Relaxed structures from a DFT study of the ligand transfer F* + Ga(NMe2)3 → NMe2* + GaF(NMe2)2, which hands NMe2 to a top Al atom (originally bonded to 6 F) on α-AlF3(01-12) at its sixfold site

They can include metastable forms and reference structures, such as a clean host or a free molecule. Learned potentials proposed many of the starting structures, and made any amorphous part.

A slab (Al48C2F143H6N), relaxed in r2SCAN+rVV10 with the first 56 atoms held:
200
Lattice="13.872 0 0 0.5614 13.8607 0 0 0 27.5" pbc="T T F"
F 6.68 0.451 6
F 13.616 0.451 6.001
F 3.353 3.916 6
F 10.285 3.914 6.001
F 6.958 7.379 6.001
F 13.898 7.383 6
F 3.633 10.847 6
F 10.57 10.849 6
F 1.965 0.369 7.363
F 8.901 0.369 7.363
F 3.991 1.794 7.396
F 10.927 1.794 7.397
F 5.574 3.834 7.363
F 12.509 3.834 7.362
F 0.663 5.26 7.395
F 7.6 5.259 7.396
F 2.246 7.3 7.363
F 9.181 7.299 7.362
F 4.272 8.725 7.396
F 11.207 8.725 7.395
F 5.854 10.765 7.363
F 12.791 10.765 7.363
F 0.944 12.19 7.396
F 7.88 12.19 7.396
Al 0.153 0.141 7.579
Al 7.089 0.141 7.579
Al 3.762 3.606 7.579
Al 10.697 3.606 7.58
Al 0.434 7.072 7.579
Al 7.37 7.071 7.579
Al 4.042 10.536 7.579
Al 10.978 10.537 7.579
Al 3.605 0.18 7.966
Al 10.541 0.18 7.967
Al 0.277 3.646 7.966
Al 7.214 3.645 7.967
Al 3.886 7.111 7.966
Al 10.822 7.111 7.965
Al 0.559 10.576 7.966
Al 7.494 10.576 7.966
F 6.93 1.913 8.076
F 13.866 1.913 8.076
F 2.002 3.298 8.083
F 8.938 3.297 8.086
F 3.603 5.378 8.076
F 10.539 5.378 8.075
F 5.611 6.763 8.085
F 12.546 6.763 8.082
F 7.211 8.843 8.075
F 14.147 8.843 8.077
F 2.283 10.227 8.084
F 9.219 10.228 8.083
F 3.883 12.308 8.076
F 10.819 12.308 8.077
F 5.891 13.693 8.084
F 12.827 13.693 8.084
F 4.136 3.337 9.415
F 0.808 6.808 9.428
F 7.748 6.813 9.427
F 4.423 10.267 9.423
F 11.35 10.262 9.434
F 1.097 13.727 9.418
F 8.031 13.726 9.412
F 11.057 3.373 9.457
F 3.292 0.607 9.613
F 10.223 0.58 9.61
F 6.906 4.094 9.605
F 13.847 4.068 9.615
F 3.574 7.539 9.616
F 10.522 7.516 9.629
F 7.187 11.002 9.616
F 14.119 10.993 9.619
F 7.601 2.023 10.845
F 5.463 0.605 10.863
F 12.394 0.583 10.885
F 0.687 2.006 10.879
F 2.129 4.061 10.873
F 9.068 4.087 10.942
F 4.273 5.487 10.875
F 11.219 5.483 10.948
F 5.737 7.542 10.885
F 12.672 7.528 10.908
F 0.949 8.941 10.895
F 7.885 8.956 10.884
F 2.411 10.988 10.879
F 9.351 10.999 10.902
F 4.561 12.41 10.871
F 11.493 12.392 10.868
Al 0.279 0.272 11.128
Al 7.214 0.284 11.119
Al 3.876 3.743 11.128
Al 0.551 7.2 11.147
Al 7.49 7.216 11.144
Al 4.164 10.673 11.137
Al 10.822 3.739 11.23
Al 11.101 10.665 11.16
Al 3.754 0.28 11.341
Al 10.676 0.261 11.339
Al 7.346 3.758 11.324
Al 0.417 3.737 11.353
Al 4.025 7.213 11.351
Al 10.959 7.204 11.386
Al 0.698 10.67 11.354
Al 7.635 10.684 11.352
F 3.495 2.04 11.616
F 10.389 2.016 11.556
F 5.587 3.423 11.577
F 12.557 3.386 11.601
F 7.083 5.524 11.608
F 14.044 5.503 11.62
F 2.273 6.888 11.617
F 9.2 6.898 11.631
F 3.776 8.977 11.62
F 10.71 8.973 11.633
F 12.82 10.348 11.624
F 5.882 10.356 11.617
F 7.374 12.447 11.609
F 14.33 12.434 11.616
F 2.563 13.807 11.607
F 9.479 13.802 11.6
F 13.846 0.73 12.864
F 6.937 0.761 12.858
F 3.574 4.216 12.863
F 7.188 7.702 12.885
F 14.12 7.661 12.89
F 3.849 11.145 12.873
F 10.81 11.132 12.921
F 7.657 3.459 13.027
F 10.622 4.163 12.972
F 11.581 13.727 13.046
F 4.757 13.855 13.047
F 0.819 3.481 13.076
F 4.418 6.945 13.075
F 11.334 6.974 13.127
F 1.086 10.401 13.081
F 8.041 10.415 13.074
F 11.326 2.036 13.841
F 2.182 0.582 14.315
F 4.301 2.147 14.383
F 5.716 4.14 14.405
F 0.931 5.598 14.439
F 7.822 5.624 14.362
F 2.393 7.558 14.424
F 4.544 9.078 14.415
F 6.012 11.03 14.384
F 12.954 11.062 14.437
F 1.237 12.526 14.426
F 8.171 12.569 14.358
Al 0.446 0.397 14.484
Al 7.315 0.43 14.504
Al 3.994 3.887 14.504
Al 0.65 7.338 14.537
Al 7.589 7.362 14.532
F 9.334 7.513 14.512
Al 4.269 10.814 14.517
F 9.084 0.662 14.581
F 12.712 3.936 14.581
F 11.438 9.112 14.592
Al 11.215 10.877 14.589
Al 10.96 3.591 14.729
Al 10.919 0.58 14.815
Al 7.467 3.886 14.839
Al 3.916 0.395 14.877
F 9.2 3.505 14.888
Al 0.601 3.85 14.937
Al 4.158 7.332 14.915
Al 0.841 10.78 14.922
Al 7.772 10.827 14.895
Al 11.092 7.211 14.983
F 5.702 0.074 15.1
F 12.671 0.145 15.092
F 0.419 2.017 15.12
F 7.112 2.071 15.078
F 2.398 3.549 15.091
F 3.858 5.534 15.125
F 12.907 7.008 15.128
F 5.965 7.06 15.122
F 0.528 8.988 15.141
F 7.499 9.024 15.131
F 2.644 10.49 15.105
F 4.162 12.455 15.129
F 10.841 5.381 15.183
F 9.574 10.623 15.153
F 11.157 12.593 15.242
N 10.889 2.015 16.229
F 3.573 0.829 16.447
F 7.252 4.252 16.453
F 3.86 7.752 16.497
F 0.553 11.209 16.505
F 7.445 11.289 16.462
H 8.769 1.95 16.581
F 0.415 4.227 16.55
F 10.819 7.583 16.581
H 12.984 2.116 16.692
C 9.7 2.02 17.125
C 12.031 2.022 17.187
H 9.663 2.942 17.709
H 12.034 1.112 17.794
H 9.761 1.183 17.828
H 11.936 2.875 17.863

A molecule (C4FGaH12N2), relaxed in r2SCAN+rVV10:
20
C4FGaH12N2
F 1.476 2.042 -0.445
Ga 0.459 0.638 -0.143
N -1.095 1.064 0.643
C -2.162 0.147 0.97
C -1.375 2.433 1.028
H -1.926 -0.866 0.645
H -3.102 0.441 0.484
H -2.348 0.118 2.053
H -1.539 2.514 2.111
H -2.279 2.807 0.528
H -0.543 3.082 0.759
N 1.216 -0.895 -0.682
C 2.501 -0.887 -1.353
C 0.656 -2.218 -0.532
H 2.882 0.13 -1.433
H 2.424 -1.308 -2.365
H 3.236 -1.487 -0.8
H 1.335 -2.873 0.031
H 0.475 -2.693 -1.506
H -0.292 -2.187 0.005
